Simulation summary

A molybdenum–sulfur divacancy in 2H-MoS2 was studied in HSE06, where its total magnetic moment in charge state 0 equals 0 Bohr magnetons. Si on B's site next to a vacancy of N in BN (F-43m) was studied in HSE06, where its total magnetic moment in charge state +2 equals 0 Bohr magnetons, its total magnetic moment in charge state +1 equals 1 Bohr magnetons, its total magnetic moment in charge state 0 equals 2 Bohr magnetons, its total magnetic moment in charge state -1 equals 1 Bohr magnetons and its total magnetic moment in charge state -2 equals 0 Bohr magnetons.